First-principles data

PBEsol on r2SCAN geometries run on an extra Al atom in amorphous LaAlO3, charge +3, mean over cells (remark: not checked against measurements; a learned potential made the glass; a lower path may be missing) finished: effective migration barrier over 10 Å, measured from the lowest site = 3.17 eV
PBEsol on r2SCAN geometries run on extra Al atom in low-density amorphous SiO2, charge 0, mean over cells (remark: not checked against measurements; the glass is a bond-switching model) finished: effective migration barrier over 10 Å, measured from the lowest site = 1.95 eV
PBEsol on r2SCAN geometries run on interstitial Rb atom in amorphous hydrogenated silicon carbonitride, a-SiCN:H, containing 39 at.% H, charge +1, mean over cells (remark: not checked against measurements; the glass is a bond-switching model) finished: effective migration barrier over 10 Å, measured from the lowest site = 0.76 eV
PBEsol on r2SCAN geometries run on nickel interstitial in amorphous SiO2, charge 0, mean over cells (remark: not checked against measurements; a learned potential made the glass; an electronic state is unsure) finished: effective migration barrier over 10 Å, measured from the lowest site = 1.26 eV
HSE06 on r2SCAN geometries run on Al dissolved interstitially in a-Si:H with 10% H, charge +1, mean over cells (remark: not checked against measurements; a learned potential made the glass; a saddle is unconfirmed; an electronic state is unsure) finished: effective migration barrier over 10 Å, measured from the lowest site = 2.34 eV
DD-PBE0 on r2SCAN geometries run on ruthenium interstitial in amorphous Al2SiO5, charge 0, mean over cells (remark: not checked against measurements; a learned potential made the glass; an electronic state is unsure) finished: effective migration barrier over 10 Å, measured from the lowest site = 3.00 eV
DD-PBE0 on r2SCAN geometries run on an extra Li atom in amorphous Si3N4, charge +1, mean over cells (remark: not checked against measurements; a learned potential made the glass; the guest binds to a flaw of the glass in some cells) finished: effective migration barrier over 10 Å, measured from the lowest site = 2.16 eV
PBEsol on r2SCAN geometries run on an extra Na atom in organosilicate glass (SiCOH) with CH2 as a quarter of its bridges, charge 0, mean over cells (remark: not checked against measurements; the glass is a bond-switching model; charge or spin leaves the guest in some cells) finished: effective migration barrier over 10 Å, measured from the lowest site = 0.57 eV
DFT (r2SCAN) run on potassium interstitial in amorphous Si4O5N2, charge +1, mean over cells (remark: not checked against measurements; a learned potential made the glass) finished: effective migration barrier over 10 Å, measured from the lowest site = 1.95 eV
r2SCAN+rVV10 on r2SCAN geometries run on an extra Cu atom in amorphous In2O3, charge +2, mean over cells (remark: not checked against measurements; a learned potential made the glass) finished: effective migration barrier over 10 Å, measured from the lowest site = 2.06 eV
DD-PBE0 on r2SCAN geometries run on Mo interstitial in carbon-doped oxide (SiCOH) with CH3:Si = 2:3, charge +1, mean over cells (remark: not checked against measurements; the glass is a bond-switching model; an electronic state is unsure; a lower path may be missing; a saddle is unconfirmed) finished: effective migration barrier over 10 Å, measured from the lowest site = 1.92 eV
HSE06 on r2SCAN geometries run on Ga interstitial in carbon-doped oxide (SiCOH) with CH3:Si = 2:3, charge +1, mean over cells (remark: not checked against measurements; the glass is a bond-switching model) finished: effective migration barrier over 10 Å, measured from the lowest site = 0.71 eV
DD-PBE0 on r2SCAN geometries run on interstitial Co impurity in hydrogenated silicon nitride dielectric (amorphous SiN:H, [H] = 20 at.%), charge 0, mean over cells (remark: not checked against measurements; the glass is a bond-switching model) finished: effective migration barrier over 10 Å, measured from the lowest site = 2.18 eV
PBEsol on r2SCAN geometries run on densified a-SiO2 with one extra Al atom, charge +1, mean over cells (remark: not checked against measurements; the glass is a bond-switching model) finished: effective migration barrier over 10 Å, measured from the lowest site = 2.21 eV
DFT (r2SCAN) run on Cu atom dissolved interstitially in amorphous SiOCN with 11% H content, charge 0, mean over cells (remark: not checked against measurements; the glass is a bond-switching model) finished: effective migration barrier over 10 Å, measured from the lowest site = 1.79 eV
HSE06 on r2SCAN geometries run on an extra In atom in amorphous SiO2 of low density, charge +1, mean over cells (remark: not checked against measurements; the glass is a bond-switching model) finished: effective migration barrier over 10 Å, measured from the lowest site = 0.32 eV
HSE06 on r2SCAN geometries run on additional Cu atom in porous low-k organosilicate (SiCOH) containing two CH3 groups for every three Si, charge +1, mean over cells (remark: not checked against measurements; the glass is a bond-switching model) finished: effective migration barrier over 10 Å, measured from the lowest site = 0.79 eV
PBEsol on r2SCAN geometries run on additional Mo atom in organosilicate glass (SiCOH) with a 25% fraction of CH2 bridging groups, charge 0, mean over cells (remark: not checked against measurements; the glass is a bond-switching model; an electronic state is unsure; a lower path may be missing) finished: effective migration barrier over 10 Å, measured from the lowest site = 3.10 eV
DD-PBE0 on r2SCAN geometries run on cesium interstitial in amorphous Si3N4, charge +1, mean over cells (remark: not checked against measurements; a learned potential made the glass; the guest binds to a flaw of the glass in some cells; a lower path may be missing) finished: effective migration barrier over 10 Å, measured from the lowest site = 7.89 eV
HSE06 on r2SCAN geometries run on beryllium interstitial in amorphous SiO2, charge 0, mean over cells (remark: not checked against measurements; a learned potential made the glass; an electronic state is unsure; a lower path may be missing) finished: effective migration barrier over 10 Å, measured from the lowest site = 4.00 eV
DFT (r2SCAN) run on interstitial Li atom in hydrogenated amorphous carbon (a-C:H) containing 36 at.% H, charge 0, mean over cells (remark: not checked against measurements; the glass is a bond-switching model; charge or spin leaves the guest in some cells) finished: effective migration barrier over 10 Å, measured from the lowest site = 1.31 eV
HSE06 on r2SCAN geometries run on an extra Cu atom in amorphous MgAl2O4, charge 0, mean over cells (remark: not checked against measurements; a learned potential made the glass; charge or spin leaves the guest in some cells; an electronic state is unsure) finished: effective migration barrier over 10 Å, measured from the lowest site = 1.86 eV
DD-PBE0 on r2SCAN geometries run on Ru atom dissolved interstitially in amorphous SiBCN with 8% H content, charge 0, mean over cells (remark: not checked against measurements; the glass is a bond-switching model; the guest binds to a flaw of the glass in some cells; a saddle is unconfirmed; may be too low, as a lower state was found; an electronic state is unsure) finished: effective migration barrier over 10 Å, measured from the lowest site = 4.00 eV
PBEsol on r2SCAN geometries run on Cd interstitial in carbon-doped oxide (SiCOH) with CH3:Si = 2:3, charge 0, mean over cells (remark: not checked against measurements; the glass is a bond-switching model) finished: effective migration barrier over 10 Å, measured from the lowest site = 0.47 eV